Simulation summary

When CuPbAsO4 (P-1, no. 2) is calculated with derived from AMSET without the carriers' screening of phonons (r2SCAN's bands fitted to HSE06's, with spin-orbit coupling), and from the phonons' Boltzmann equation (r2SCAN+U+rVV10), the peak figure of merit with electrons at 600 K for the lattice scaled from 300 K is 0.11.

When CsGaS2-mC16 (C2/c) is calculated with derived from AMSET without the carriers' screening of phonons (r2SCAN's bands fitted to HSE06's, with spin-orbit coupling), and from the phonons' Boltzmann equation (r2SCAN+rVV10), the peak figure of merit with electrons at 600 K for the lattice scaled from 300 K is 0.333.